{"formula": "trigonal SnGe₅Si₂", "sg": "P3m1, No. 156", "xc": "GFN1-xTB (tight binding)", "DOS within ~0.2 eV of E_F [states/eV per atom]": 0.103}
{"formula": "orthorhombic Sn₄IrLa₂", "sg": "Amm2, No. 38", "case": "ε_biax = +1% in the (010) plane", "xc": "PBE", "DOS within ~0.2 eV of E_F [states/eV per atom]": 0.577, "strain-induced change in total energy [meV atom⁻¹]": 1.777, "average of the two in-plane principal stresses (tension taken as positive) [GPa]": 1.054}
{"formula": "trigonal Ge₂SbGaTe₅", "sg": "P3m1, No. 156", "xc": "vdW-DF-cx", "DOS within ~0.2 eV of E_F [states/eV per atom]": 0.276}
{"formula": "hexagonal Al₂Co₃Ni₃", "sg": "P6̄m2, No. 187", "xc": "vdW-DF2", "DOS within ~0.2 eV of E_F [states/eV per atom]": 1.224, "near-E_F spin polarization [%]": -74.82, "largest local magnetic moment (spin contribution) [μB]": 1.336}
{"formula": "rhombohedral NbTi₄N₅", "sg": "R3̄m, No. 166", "case": "under uniaxial strain of +1.5% in the [112̄0] direction, other dimensions fixed", "xc": "PBE", "DOS within ~0.2 eV of E_F [states/eV per atom]": 0.426, "strain-induced change in total energy [meV atom⁻¹]": 3.412, "σ (uniaxial, tension positive) [GPa]": 7.231}
{"formula": "δ′-NbN", "case": "ε_biax = +3% in the (0001) plane", "xc": "PBEsol+SOC", "DOS within ~0.2 eV of E_F [states/eV per atom]": 0.256, "⟨v_F⟩ [10⁵ m/s]": 4.563}
{"formula": "B2 NiAl", "sg": "Pm-3m", "case": "at 12 GPa", "xc": "PBE+D2", "DOS within ~0.2 eV of E_F [states/eV per atom]": 0.386, "⟨v_F⟩ [10⁵ m/s]": 7.664}
{"formula": "rhombohedral Nb₂TaVN₄", "sg": "R3̄m, No. 166", "xc": "LDA", "DOS within ~0.2 eV of E_F [states/eV per atom]": 0.582}
{"formula": "orthorhombic HfTi₂CN₂", "sg": "Imm2, No. 44", "case": "+0.5% uniaxial deformation along [100]", "xc": "PBEsol", "DOS within ~0.2 eV of E_F [states/eV per atom]": 0.362, "strain-induced change in total energy [meV atom⁻¹]": 0.341, "σ (uniaxial, tension positive) [GPa]": 2.259}
{"formula": "cubic CoO", "sg": "Fm3̄m, No. 225", "xc": "MS2", "remark": "not the ground state", "DOS within ~0.2 eV of E_F [states/eV per atom]": 2.189, "⟨v_F⟩ [10⁵ m/s]": 1.178, "near-E_F spin polarization [%]": -71.10, "largest local magnetic moment (spin contribution) [μB]": 2.336, "lab value": "ordered moment = 3.8 μB (rock salt, for Co)"}
{"formula": "trigonal WZrS₃Te", "sg": "P3m1, No. 156", "xc": "SCAN", "DOS within ~0.2 eV of E_F [states/eV per atom]": 0.596}
{"formula": "tetragonal CuCdCeO₄", "sg": "I4mm, No. 107", "xc": "PBEsol", "DOS within ~0.2 eV of E_F [states/eV per atom]": 0.161}
{"formula": "Zr3Mo3Si2", "sg": "R32", "case": "+2% biaxial strain in the (0001) plane", "xc": "PBEsol+SOC", "DOS within ~0.2 eV of E_F [states/eV per atom]": 1.019}
{"formula": "orthorhombic NiPtRuSi₆", "sg": "Imm2, No. 44", "xc": "RPBE", "DOS within ~0.2 eV of E_F [states/eV per atom]": 0.269}
{"formula": "orthorhombic Ti₂TaZrSi₄", "sg": "Pmmm, No. 47", "case": "ε_biax = -2.4% in the (100) plane", "xc": "PBEsol", "DOS within ~0.2 eV of E_F [states/eV per atom]": 0.542, "strain-induced change in total energy [meV atom⁻¹]": 12.58, "average of the two in-plane principal stresses (tension taken as positive) [GPa]": -5.274}
{"formula": "Sn3Ge3Si2", "sg": "P3m1", "case": "+0.5% biaxial strain in the (11-20) plane", "xc": "PBE", "DOS within ~0.2 eV of E_F [states/eV per atom]": 0.065}
{"formula": "rock-salt HfN", "xc": "PBE", "DOS within ~0.2 eV of E_F [states/eV per atom]": 0.302, "⟨v_F⟩ [10⁵ m/s]": 10.93}
{"formula": "Ti3MoSi4", "sg": "Pmmm", "case": "-2.25% biaxial strain in the (010) plane", "xc": "vdW-DF-cx", "DOS within ~0.2 eV of E_F [states/eV per atom]": 0.589}
{"formula": "hexagonal Ga₂La", "sg": "P6/mmm, No. 191", "case": "ε_biax = -0.5% in the (0001) plane", "xc": "r2SCAN", "DOS within ~0.2 eV of E_F [states/eV per atom]": 0.461, "⟨v_F⟩ [10⁵ m/s]": 5.231, "strain-induced change in total energy [meV atom⁻¹]": 0.695, "average of the two in-plane principal stresses (tension taken as positive) [GPa]": -0.949}
{"formula": "cubic ZrHf", "sg": "Pm3̄m, No. 221", "case": "under 3 GPa", "xc": "rev-vdW-DF2", "DOS within ~0.2 eV of E_F [states/eV per atom]": 1.666, "⟨v_F⟩ [10⁵ m/s]": 4.105, "enthalpy relative to the P6̄m2 phase [meV atom⁻¹]": 115.2}
{"formula": "trigonal WNbSe₃Te", "sg": "P3m1, No. 156", "xc": "LDA", "DOS within ~0.2 eV of E_F [states/eV per atom]": 0.702}
{"formula": "2H-Ag", "case": "ε_biax = -1.5% in the (112̄0) plane", "xc": "rVV10", "DOS within ~0.2 eV of E_F [states/eV per atom]": 0.290, "⟨v_F⟩ [10⁵ m/s]": 13.13, "strain-induced change in total energy [meV atom⁻¹]": 3.798, "average of the two in-plane principal stresses (tension taken as positive) [GPa]": -2.036}
{"formula": "orthorhombic SnPd₂Ge", "sg": "Pmn2₁, No. 31", "case": "-2% uniaxial deformation along [100]", "xc": "rVV10", "DOS within ~0.2 eV of E_F [states/eV per atom]": 0.283, "strain-induced change in total energy [meV atom⁻¹]": 0.941, "σ (uniaxial, tension positive) [GPa]": -0.714}
{"formula": "tetragonal ThGe₂", "sg": "I4₁/amd, No. 141", "xc": "r2SCAN", "DOS within ~0.2 eV of E_F [states/eV per atom]": 0.519}